Simulation summary

Task: estimate the DFT-r2SCAN result for hexagonal Nd3UO6Cl3 [P63/m].
Answer: density-of-states mass of conduction electrons 4.5 m_0, NC (300 K) 2.4e+20 cm^-3, ΔE to next CB 0.00 eV, hole effective mass 1.3 m_0, DOS effective mass m*_DOS (holes) 1.2 m_0 and Nv at room temperature 3.5e+19 cm^-3

Task: estimate the DFT-r2SCAN result for tetragonal RbNa2BN2 [I4/mmm].
Answer: density-of-states mass of conduction electrons 0.41 m_0, NC (300 K) 6.7e+18 cm^-3, ΔE to next CB 1.65 eV, hole effective mass 2.7 m_0, DOS effective mass m*_DOS (holes) 8.2 m_0 and Nv at room temperature 5.9e+20 cm^-3

Q: What does DFT-r2SCAN give for monoclinic Am2(CN2)Cl2 [C2/m]?
A: The density-of-states mass of conduction electrons is 0.91 m_0, the NC (300 K) is 2.2e+19 cm^-3, the splitting between the lowest CB and the next like-spin CB is 0.27 eV, the absolute energy difference between the majority- and minority-spin conduction band edges is 0.42 eV, the hole effective mass is 2.9 m_0 and the DOS effective mass m*_DOS (holes) is 2.6 m_0.

Task: estimate the r²SCAN+rVV10 result for hexagonal CsGdSeS [P63mc].
Answer: density-of-states mass of conduction electrons 1.0 m_0, NC (300 K) 2.5e+19 cm^-3, splitting between the lowest CB and the next like-spin CB 0.00 eV, hole effective mass 1.2 m_0, DOS effective mass m*_DOS (holes) 3.4 m_0 and Nv at room temperature 1.6e+20 cm^-3

Task: estimate the r²SCAN+rVV10 result for KHgTlSe [F-43m].
Answer: density-of-states mass of conduction electrons 2.3 m_0, NC (300 K) 8.9e+19 cm^-3, ΔE to next CB 1.26 eV, hole effective mass 1.3 m_0, DOS effective mass m*_DOS (holes) 4.6 m_0 and Nv at room temperature 2.4e+20 cm^-3

Task: estimate the r²SCAN+U result for cubic cadmium uranium fluoride CdUF6 [Fm-3m].
Answer: density-of-states mass of conduction electrons 5.8 m_0, NC (300 K) 3.5e+20 cm^-3, splitting between the lowest CB and the next like-spin CB 0.11 eV, absolute energy difference between the majority- and minority-spin conduction band edges 0.82 eV, DOS effective mass m*_DOS (holes) 24 m_0 and Nv at room temperature 2.9e+21 cm^-3

Q: What does r²SCAN+U give for marokite (CaMn2O4)?
A: The density-of-states mass of conduction electrons is 2.6 m_0, the NC (300 K) is 1e+20 cm^-3, the splitting between the lowest CB and the next like-spin CB is 0.02 eV, the hole effective mass is 3.3 m_0, the DOS effective mass m*_DOS (holes) is 3.6 m_0 and the Nv at room temperature is 1.7e+20 cm^-3.

Task: estimate the DFT-r2SCAN result for monoclinic potassium thallium osmium oxide K3Tl3OsO8 [C2/m].
Answer: density-of-states mass of conduction electrons 3.2 m_0, NC (300 K) 1.5e+20 cm^-3, splitting between the lowest CB and the next like-spin CB 0.05 eV, hole effective mass 3.9 m_0, DOS effective mass m*_DOS (holes) 3.6 m_0 and Nv at room temperature 1.7e+20 cm^-3

Task: estimate the DFT-r2SCAN result for tetragonal ordered LiHf0.5Ti0.5RhGe [P-4m2].
Answer: density-of-states mass of conduction electrons 0.95 m_0, NC (300 K) 2.3e+19 cm^-3, ΔE to next CB 0.17 eV, hole effective mass 0.97 m_0, DOS effective mass m*_DOS (holes) 2.0 m_0 and Nv at room temperature 6.9e+19 cm^-3

Q: What does r²SCAN+rVV10 give for rhombohedral NdBrF2 [R-3m]?
A: The density-of-states mass of conduction electrons is 1.9 m_0, the NC (300 K) is 6.5e+19 cm^-3, the ΔE to next CB is 0.19 eV, the hole effective mass is 2.8 m_0, the DOS effective mass m*_DOS (holes) is 5.4 m_0 and the Nv at room temperature is 3.2e+20 cm^-3.

Task: estimate the DFT-r2SCAN result for tetragonal lithium neptunium oxide Li4NpO5 [I4/m].
Answer: density-of-states mass of conduction electrons 18 m_0, NC (300 K) 1.9e+21 cm^-3, splitting between the lowest CB and the next like-spin CB 0.00 eV, DOS effective mass m*_DOS (holes) 43 m_0, Nv at room temperature 7.1e+21 cm^-3 and spacing between the uppermost valence band and the next one of like spin 0.00 eV

Task: estimate the r²SCAN+U result for Co2FeO4 [Imma].
Answer: density-of-states mass of conduction electrons 4.3 m_0, NC (300 K) 2.3e+20 cm^-3, splitting between the lowest CB and the next like-spin CB 0.00 eV, absolute energy difference between the majority- and minority-spin conduction band edges 0.01 eV, hole effective mass 1.8 m_0 and DOS effective mass m*_DOS (holes) 1.4 m_0

Q: What does r²SCAN+rVV10 give for orthorhombic potassium barium neptunium sulfide KBa2NpS5 [Immm]?
A: The density-of-states mass of conduction electrons is 5.8 m_0, the NC (300 K) is 3.5e+20 cm^-3, the splitting between the lowest CB and the next like-spin CB is 0.07 eV, the hole effective mass is 2.8 m_0, the DOS effective mass m*_DOS (holes) is 4.9 m_0 and the Nv at room temperature is 2.7e+20 cm^-3.

Task: estimate the DFT-r2SCAN result for orthorhombic lithium bismuthate (LiBiO3) [Pccn].
Answer: density-of-states mass of conduction electrons 0.31 m_0, NC (300 K) 4.2e+18 cm^-3, ΔE to next CB 1.29 eV, hole effective mass 2.8 m_0, DOS effective mass m*_DOS (holes) 4.5 m_0 and Nv at room temperature 2.4e+20 cm^-3

Q: What does DFT-r2SCAN give for monoclinic silver platinum fluoride AgPtF5 [C2/c]?
A: The density-of-states mass of conduction electrons is 4.9 m_0, the NC (300 K) is 2.7e+20 cm^-3, the ΔE to next CB is 1.52 eV, the hole effective mass is 5.9 m_0, the DOS effective mass m*_DOS (holes) is 14 m_0 and the Nv at room temperature is 1.3e+21 cm^-3.

Task: estimate the r²SCAN+rVV10 result for triclinic barium silver osmium chloride BaAg2OsCl8 [P-1].
Answer: density-of-states mass of conduction electrons 9.6 m_0, NC (300 K) 7.4e+20 cm^-3, splitting between the lowest CB and the next like-spin CB 0.00 eV, hole effective mass 6.2 m_0, DOS effective mass m*_DOS (holes) 6.4 m_0 and Nv at room temperature 4e+20 cm^-3